First-principles data

A recoiling Ga atom in GaN (space group P63mc) (wurtzite structure, bonded to 4 N, 192-atom cell at 0 K, kicked about 3° off [0001], 3° from pointing at a bonded neighbour, on a line that passes 0.1 Å from the N atom 1.9 Å ahead, one trajectory after a recoil of 42.8 eV) was studied in r2SCAN molecular dynamics, where its distance of the struck atom from its site (at 58.2 fs) equals 2.10 Å, its distance of the struck atom from its site (at 86.02 fs) equals 1.89 Å, its distance of the struck atom from its site (at 129.56 fs) equals 1.43 Å, its distance of the struck atom from its site (at 195.35 fs) equals 0.05 Å, its distance of the struck atom from its site (at 290.55 fs) equals 1.07 Å and its distance of the struck atom from its site (at 434.49 fs) equals 0.36 Å. Within r2SCAN molecular dynamics, a recoiling In atom in InGaAs2 (CuAu-ordered zinc blende structure, bonded to 4 As, 144-atom cell at 0 K, kicked along [0.59 -0.24 1], 47° from pointing at a bonded neighbour, on a line that passes 1.1 Å from the As atom 4.7 Å ahead, one trajectory after a recoil of 13.1 eV) is found to have a distance of the struck atom from its site (at 7.61 fs) of 0.35 Å, a distance of the struck atom from its site (at 10.05 fs) of 0.47 Å, a distance of the struck atom from its site (at 15.06 fs) of 0.69 Å, a distance of the struck atom from its site (at 22.98 fs) of 1.02 Å, a distance of the struck atom from its site (at 34.41 fs) of 1.46 Å and a distance of the struck atom from its site (at 49.86 fs) of 2.01 Å. Within r2SCAN molecular dynamics, a recoiling Al atom in AlAs (space group F-43m) (bonded to 4 As, 144-atom cell at 0 K, kicked along [-1 1 0.2], 43° from pointing at a bonded neighbour, on a line that passes 0.6 Å from the Al atom 4.0 Å ahead, one trajectory after a recoil of 10.9 eV) is found to have a distance of the struck atom from its site (at 3.84 fs) of 0.34 Å, a distance of the struck atom from its site (at 5.15 fs) of 0.45 Å, a distance of the struck atom from its site (at 7.84 fs) of 0.67 Å, a distance of the struck atom from its site (at 10.71 fs) of 0.89 Å, a distance of the struck atom from its site (at 17.05 fs) of 1.32 Å and a distance of the struck atom from its site (at 23.72 fs) of 1.73 Å. A PKA on the O sublattice of hafnium oxide (baddeleyite-type monoclinic cell, a < b < c, β = 99°, recoil atom bonded to 4 Hf, 192-atom supercell at 0 K, PKA direction [1 0.58 -0.25], 31° off the direction to a bonded neighbour, impact parameter 1.0 Å to the O atom 2.8 Å ahead, single trajectory, PKA energy 35.7 eV) was studied in r2SCAN molecular dynamics, where its distance of the struck atom from its site (at 27.63 fs) equals 3.17 Å, its distance of the struck atom from its site (at 41.5 fs) equals 4.38 Å, its distance of the struck atom from its site (at 62.92 fs) equals 4.25 Å, its distance of the struck atom from its site (at 93.46 fs) equals 4.26 Å, its distance of the struck atom from its site (at 139.31 fs) equals 4.31 Å and its distance of the struck atom from its site (at 209.43 fs) equals 3.15 Å. A PKA on the Mg sublattice of magnesium oxide (space group Fm-3m) (74 eV transferred to an atom coordinated to 6 O, single event, 184 atoms per cell, 0 K, initial momentum along [-1 0.09 0.76], 37° off the direction to a bonded atom, Mg lying 2.9 Å downrange at a lateral offset of 0.5 Å) was studied in r2SCAN molecular dynamics, where its distance of the struck atom from its site (at 33.83 fs) equals 2.72 Å. A PKA on the Al sublattice of aluminum nitride (space group P63mc) (wurtzite-type, 192-atom supercell at 0 K, one trajectory, recoil atom 4-fold coordinated by N, launched with 88.7 eV along [-0.73 1 -0.27 -0.28], 43° from head-on with a bonding partner, N atom 3.5 Å along the launch line and 1.0 Å off it) was studied in r2SCAN molecular dynamics, where its distance of the struck atom from its site (at 3.13 fs) equals 0.78 Å, its distance of the struck atom from its site (at 4.96 fs) equals 1.21 Å, its distance of the struck atom from its site (at 7.36 fs) equals 1.76 Å, its distance of the struck atom from its site (at 10.92 fs) equals 2.49 Å, its distance of the struck atom from its site (at 16.32 fs) equals 3.16 Å and its distance of the struck atom from its site (at 24.09 fs) equals 3.65 Å.